Simulation summary

When ordered Fe$_2$NiGe$_{0.5}$Si$_{0.5}$ (space group P$\bar{4}$m2) is calculated with r²SCAN, the absorptive part of the interband relative permittivity at 3 eV is 13 and the absorptive part of the interband relative permittivity at 5 eV is 8.5.